Task: estimate the transition-state theory on ωB97M-V//PBE0-D3(BJ) result for the gas-phase reaction BiF3 + H2O → BiF2(OH) + HF (remark: not checked against measurements; the saddle lies below the separated products; the barrier from the reactants' complex may be much higher).
Answer: log10(k_obs/s⁻¹) under pseudo-first-order conditions, 100 Pa co-reactant, 200 °C 1.8, log10(k_obs/s⁻¹) under pseudo-first-order conditions, 100 Pa co-reactant, 300 °C 2.0 and log10(k_obs/s⁻¹) under pseudo-first-order conditions, 100 Pa co-reactant, 400 °C 2.1

Q: What does transition-state theory on r²SCAN-D4//PBE0-D3(BJ) give for the gas-phase reaction AlMe3 + HF → AlMe2F + CH4 (remark: not checked against measurements; the reactants first form a complex; the barrier from the reactants' complex may be much higher)?
A: The log10(k_obs/s⁻¹) under pseudo-first-order conditions, 100 Pa co-reactant, 300 °C is 6.5 and the log10(k_obs/s⁻¹) under pseudo-first-order conditions, 100 Pa co-reactant, 400 °C is 6.0.

Task: estimate the transition-state theory on PBE0-D3(BJ) result for the gas-phase reaction ZnCp2 + H2O → ZnCp(OH) + CpH (remark: not checked against measurements; the saddle lies below the separated products; the barrier from the reactants' complex may be much higher).
Answer: log10(k_obs/s⁻¹) under pseudo-first-order conditions, 100 Pa co-reactant, 200 °C 0.2, log10(k_obs/s⁻¹) under pseudo-first-order conditions, 100 Pa co-reactant, 300 °C 0.5 and log10(k_obs/s⁻¹) under pseudo-first-order conditions, 100 Pa co-reactant, 400 °C 0.7

Task: estimate the transition-state theory on PBE0-D3(BJ) result for the gas-phase reaction HfCl4 + H2O → HfCl3(OH) + HCl (remark: not checked against measurements; the saddle lies below the separated products; the barrier from the reactants' complex may be much higher).
Answer: log10(k_obs/s⁻¹) under pseudo-first-order conditions, 100 Pa co-reactant, 200 °C 1.8, log10(k_obs/s⁻¹) under pseudo-first-order conditions, 100 Pa co-reactant, 300 °C 2.1 and log10(k_obs/s⁻¹) under pseudo-first-order conditions, 100 Pa co-reactant, 400 °C 2.4